Computed values

Q: What does r²SCAN + SOC give for Ba2Cu2TeSeF2 in P4mm?
A: The r2SCAN band gap with spin-orbit coupling is 1.37 eV.

Task: estimate the r²SCAN result for RhScZn in Cmcm.
Answer: density of states at the Fermi level 0.55 per eV per atom

Task: estimate the r²SCAN + SOC result for PRu2V in Cmcm.
Answer: magneto-crystalline anisotropy energy density K_MCA 0.64 MJ/m³ and E_MAE 0.21 meV per magnetic atom

Q: What does r²SCAN give for AlGaPd2Sr in P4/nmm?
A: The real part of the relative permittivity at 633 nm is -13 and the imaginary part of the dielectric function at 633 nm is 9.7.

Q: What does r²SCAN+U give for F3Mn2O in Imma?
A: The electron effective mass is 0.79 m_0.

Q: What does r²SCAN give for Zr6MnGa2 in P-62m?
A: The calculated band-gap energy is 0.00 eV.

Task: estimate the r²SCAN result for B4Co5Y2 in Fmmm.
Answer: CIE L* 76, CIE 1976 a* coordinate 1, b* value 6 and CIELAB chroma C* 6

Task: estimate the r²SCAN result for RuPdAs in F-43m.
Answer: average atomic basin volume of ruthenium from Bader analysis 16.8 Å³, average atomic basin volume of palladium from Bader analysis 16.6 Å³ and average atomic basin volume of arsenic from Bader analysis 14.0 Å³

Task: estimate the r²SCAN result for La2IrGe2 in C2/m (remark: metallic, and in good metals electrons carry most of the heat).
Answer: B/G 2.56, longitudinal speed of sound 3.78 km/s, speed of sound (transverse waves) 1.92 km/s, average sound speed v_avg 2.15 km/s, θ_D 222 K and κ_L,min 0.51 W/m·K

Task: estimate the r²SCAN result for Sr2CaGe2 in P4/mbm.
Answer: calculated band-gap energy 0.00 eV

Task: estimate the HSE result for CmSiBO5 in P31.
Answer: calculated band-gap energy 6.56 eV

Task: estimate the r²SCAN result for AlCu2Se4Sr in I-42m.
Answer: density of states at the Fermi level 0.45 per eV per atom

Q: What does r²SCAN give for BNpO6Pb in C2?
A: The m_h* (12° from c*) is 0.59 m_0, the hole band mass in a direction inclined at 12° to [100] is 1.0 m_0 and the hole effective mass along b is 5.3 m_0.

Q: What does r²SCAN shifted to the HSE06 gap give for Cr4GdO16Rb5 in P2/m?
A: The principal refractive index at 589 nm (49° from a) is 1.97, the b-axis refractive index at 589 nm is 1.98 and the refractive index at 589 nm at 29° to the c axis is 2.01.

Task: estimate the r²SCAN+rVV10 result for AlLa6Se5 in C2/m.
Answer: unscreened plasma frequency 3.35 eV, root mean square (RMS) electron velocity on the Fermi surface 5.27 ×10⁵ m/s, resistivity–mean free path product (ρλ) 23.8 ×10⁻¹⁶ Ω m², smallest principal plasma frequency 3.20 eV, highest plasma frequency ω_p in any direction 3.54 eV and resistivity scaling figure of merit ρλ for the best axis 21.8 ×10⁻¹⁶ Ω m²

Q: What does r²SCAN give for Ge3La2Rh4Sb in P-4m2?
A: The density of states at the Fermi level is 0.48 per eV per atom.